First-principles data

alpha-quartz GeO₂ (P3₁21), complex formed by hydrogen in an interstitial position and a fluorine atom occupying an oxygen lattice site, charge 0, atom: Ge with 1 H at 1.49 Å and 3 O at 1.76 to 1.79 Å, 1.5 Å from the defect
functional: r²SCAN
ground-state q_Bader(Ge): 2.21 e
Ge Bader charge variation ΔQ with respect to the perfect lattice: -0.31 e

bare Ge(100), with buckled dimers (p(2×2)), surface Ge atom (bonded to H and 3 Ge; 0.7 Å below the adsorbate-free surface's top heavy atom) beside intact adsorbed SiH3(NiPr2), coverage 0.78 per nm²
functional: r2SCAN on r2SCAN+rVV10 geometries
ground-state partial charge on Ge from Bader analysis: 0.12 e
QTAIM charge of Ge in the presence of the core hole, including the hole's charge: -0.12 e